Computed values

cubic Na₂LiRhH₆ (Fm-3m) was studied in LDA, where its static dielectric constant equals 10.5.
As measured, BeO (P63mc) has a static permittivity of 6.8 (ceramic). Within AM05, zinc-blende beryllium oxide is found to have a static dielectric constant of 7.1.